With DD-r²SCAN, we obtain for Mg on Hf's site in monoclinic HfO2 (P21/c) (net spin 2 μB at charge +2 and 1 μB at charge +1) (remark: the same atoms are lower as another defect; from an extrapolated curve; such values missed their lab check) an E(q = +2, Req of q = +1) − E(q = +2, Req of q = +2) of 1.18 eV and a Huang–Rhys factor on the q = +2 potential energy surface, starting from the q = +1 structure of 38.